{"compound": "alpha-quartz silica", "system": "Ga-on-Si substitution next to H in an interstitial position (Ga(Si)–H(i)), charge +1, spin 1/2, about C1 symmetry, nucleus: O with 1 Si at 1.60 Å and 1 Ga at 1.74 Å, 3.01 Å from the atom with the most spin", "method": "HSE", "remark": "HSE06, which gave the structure, may spread the hole too far", "net p-electron spin within the atom's projector augmented-wave sphere [electrons]": 0.043}